First-principles data

When the (112) surface of Al₂GaTi (No. 139) is calculated with r2SCAN, the work function φ is 4.15 eV. When the (130) surface of PbTl₅ (No. 65) is calculated with r2SCAN, the work function φ is 3.63 eV. We ran r2SCAN on the (112) surface of Ag₅Au₄Zn₂ (No. 12) and found that its work function φ is 4.52 eV. When the (010) surface of Sc3HfTa2N6 (Cmcm) is calculated with r2SCAN, the work function φ is 3.22 eV. We ran r2SCAN on the (212) surface of Pd₁₃Se₂ (No. 2) and found that its work function φ is 5.02 eV. We ran r2SCAN+rVV10 on the (112) surface of In₇La₃Pd₄ (No. 12) and found that its work function φ is 3.88 eV. We ran r2SCAN+rVV10 on the (010) surface of CrB-type tantalum monoboride and found that its work function φ is 4.89 eV. In experiments on TaB (Cmcm), the work function is 2.89 eV. When the (111) surface of Hf₂In (No. 140) is calculated with r2SCAN+rVV10, the work function φ is 4.08 eV. When the (101) surface of ThMo2Ge2C (P4/mmm) is calculated with r2SCAN+rVV10, the work function φ is 4.25 eV. When the (001) surface of LaPd2Au (Pmma) is calculated with r2SCAN, the work function φ is 3.83 eV. When the (112̄3) surface of AsBi₂Te (No. 166) is calculated with r2SCAN+rVV10, the work function φ is 4.16 eV. We ran PBEsol on the (211) surface of W5Si3-type pentavanadium trisilicide and found that its work function φ is 4.52 eV. We ran r2SCAN on the (210) surface of Nb₃Pd (No. 223) and found that its work function φ is 4.04 eV. We ran r2SCAN on the (411) surface of ferrite (iron) and found that its work function φ is 3.82 eV. In the lab, Fe (Im-3m) shows a work function of 4.5 eV (approximate value). We ran r2SCAN on the (100) surface of CsPt4Ge4 (I4/m) and found that its work function φ is 2.99 eV. We ran r2SCAN on the (130) surface of AsS₂Sc₄ (No. 63) and found that its work function φ is 3.14 eV. We ran r2SCAN on the (210) surface of HfRhGa (Pnma) and found that its work function φ is 4.17 eV. We ran r2SCAN on the (101̄2) surface of Ge₃Zr₅ (No. 193) and found that its work function φ is 3.82 eV. When the (102) surface of Ca₃CuPd₂ (No. 62) is calculated with r2SCAN, the work function φ is 2.89 eV. When the (31-2) surface of Pd6PtIn (C2/m) is calculated with r2SCAN, the work function φ is 5.07 eV. When the (101̄1) surface of C40 HfSn₂ is calculated with r2SCAN, the work function φ is 4.31 eV. When the (11-21) surface of Sc2NbB6 (P6/mmm) is calculated with r2SCAN, the work function φ is 4.02 eV. We ran r2SCAN+rVV10 on the (210) surface of Fe₂GaIr (No. 216) and found that its work function φ is 4.48 eV. When the (102) surface of Y2BiO2 (I4/mmm) is calculated with r2SCAN, the work function φ is 3.60 eV.